Computed values

TaMo3Se7Te in P3m1 by rSCAN (remark: doubtful: it includes the strain energy of another functional's geometry) => ΔH_f -0.74 eV/atom
Cu2SiTe3 in Imm2 by GGA-PBEsol => cell volume per atom 25.4 Å^3/atom
Ta4MoC4 in I4/m, tetragonal by HSE06 => ΔH_f -0.69 eV/atom
SrRuGa in P4/nmm, tetragonal by LDA => DOS within ~0.2 eV of E_F 0.742 states/eV per atom
MgSc2O in R3m, rhombohedral by MACE-MPA-0 (machine-learned potential) (remark: without LO-TO splitting) => maximum zone-center phonon frequency (no LO-TO splitting) 364 cm-1
Al8P4As3Sb in P3m1, trigonal, ε_[11-20] = -0.75%, uniaxial by GGA-PBEsol (remark: without LO-TO splitting) => maximum zone-center phonon frequency (no LO-TO splitting) 456 cm-1
CsVS2 in C2/c, monoclinic, ε_[010] = -3%, uniaxial by r²SCAN (remark: doubtful) => min. optical phonon freq. at Γ (imag. as negative) 45.00 cm-1
Co4NiAu in P4/mmm, tetragonal by r²SCAN => magnetic moment 1.39 μB/atom
HfRhP in P-62m, hexagonal by MACE-MPA-0 (machine-learned potential) => C44 90.22 GPa, Poisson's ratio (Hill) 0.322, polycrystalline longitudinal elastic wave velocity v_l 5.020 km s⁻¹, transverse sound velocity v_t of the polycrystalline aggregate 2.574 km s⁻¹, Debye temperature Θ_D from the average sound velocity 346.7 K
Ta2Co in I4/mcm, tetragonal, -1% (110) biaxial strain by HSE06 => min. optical phonon freq. at Γ (imag. as negative) 65.98 cm-1
TaIrCu4 in F-43m by LDA => cell volume per atom 12.1 Å^3/atom
K3SbTe4 in I-43m by r²SCAN => average electron effective mass 0.45 mₑ
NbNiCu in I4mm by GGA-PBEsol (remark: without LO-TO splitting) => maximum zone-center phonon frequency (no LO-TO splitting) 260 cm-1
Al3P2As in Imm2, orthorhombic, +1.6% biaxial strain in (001), no Poisson relaxation by r²SCAN => mean nearest-neighbour (NN) spacing 2.407 Å, minimum first-shell coordination distance d_min of Al 2.395 Å, d_max from Al to its first coordination shell 2.479 Å
Ti2V2CN3 in Cmmm by PET-OMat-S (machine-learned potential) => min. optical phonon freq. at Γ (imag. as negative) 139.8 cm-1
Hf3TaN3 in R3m, rhombohedral, in the unit cell of Hf3ZrN3 by GGA-PBEsol (remark: without LO-TO splitting) => maximum zone-center phonon frequency (no LO-TO splitting) 557 cm-1
CdIr3 in Imm2, orthorhombic by r²SCAN => cell volume per atom 15.2 Å^3/atom
pentacopper silicide (Cu5Si) in P-62m, hexagonal, ε_[11-20] = -1%, uniaxial by PET-MAD-S 1.6 (machine-learned potential) => min. optical phonon freq. at Γ (imag. as negative) 131.2 cm-1
magnesium germanium nitride (MgGeN2) in R3m, rhombohedral, +2% (10-10) biaxial strain by PET-OMat-S (machine-learned potential) => strain energy 7.691 meV per atom, mean in-plane normal stress in the tension-positive convention 4.900 GPa
Sc2VC2 in C2/c by GGA-PBEsol => ΔH_f -0.59 eV/atom
Sr2AgZn in Amm2, orthorhombic by GGA-PBEsol => min. optical phonon freq. at Γ (imag. as negative) 87.52 cm-1, total EPC strength λ 0.231, electron mean free path λ (300 K) 10.95 nm
RbNbF3 in Pm-3m, on the lattice of RbVF3 by HSE06 (remark: doubtful: the cells may be in different spin or electronic states, so their differences needn't come from the stated change) => calculated bandgap 0.00 eV
Rh2PtCu3 in Amm2, orthorhombic by GGA-PBEsol => min. optical phonon freq. at Γ (imag. as negative) 118.0 cm-1
ScZn2In in P4/mmm by PET-OMat-S (machine-learned potential) => ΔH_f -0.29 eV/atom
WNbZrSnS8 in P-1, triclinic by r²SCAN => DOS within ~0.4 eV of E_F 0.337 states/eV per atom
half-Heusler TaFeSb in F-43m, cubic, +0.8% (111) biaxial strain by GGA-PBEsol (remark: without LO-TO splitting) => maximum zone-center phonon frequency (no LO-TO splitting) 279 cm-1
BaMgBiF in P4/nmm, tetragonal, +1% (001) biaxial strain by GGA-PBEsol (remark: doubtful) => static dielectric constant κ 18.0
TaMo2N in Cmmm, orthorhombic by r²SCAN => ΔH_f -0.30 eV/atom
Ga2AlPAs2 in I-4m2, tetragonal by r²SCAN => ΔH_f -0.53 eV/atom
Cs2CdSnCl6 in Fm-3m, cubic by GGA-PBEsol => K_0 31 GPa
Al3B2N4Sb in R3m, rhombohedral by MACE-MPA-0 (machine-learned potential) => ΔH_f -0.59 eV/atom
Ti3RhCo2 in P4/mmm, tetragonal by MGGAC (remark: doubtful) => maximum spin magnetic moment on a single atom 1.452 μB